Calculated properties

Ba2CuO3 (Immm), (100) surface, film thickness 7.5 Å / HSE / work function φ: 2.02 eV
CoPt, (001) film, about 7 Å thick, with Ni for the outermost Pt / r²SCAN / work function φ: 4.78 eV